Computed values

monoclinic ordered Sc0.6In0.4N (space group C2/m) was studied in PET-MAD-S 1.6 (machine-learned potential), where its volume equals 12 Å³/atom.
Within r²SCAN, SbGa3Se4S2 (space group Cm) is found to have a volume of 26 Å³/atom.